Simulation summary

rev-vdW-DF2 gives LaGa2Sb (P4/mmm) a theoretical band gap of 0.0 eV. PET-OMAD-S (machine-learned potential) predicts that W2MoAl (P4_2/mmc) (remark: without LO-TO splitting) has a top zone-centre optical mode of 351 1/cm.